Task: estimate the r2SCAN on r2SCAN+rVV10 geometries result for a surface W atom (bonded to 10 W, and to I of the adsorbate; level with the adsorbate-free surface's top heavy atom; one of 2 alike) beside intact adsorbed EtI on bare W(110) surface (θ = 0.88 nm⁻²) (remark: at best metastable, as a reacted form is lower).
Answer: Bader atomic charge q(W) in the electronic ground state 0.04 e and final-state partial charge on W from Bader analysis, including the charge of the core hole -0.54 e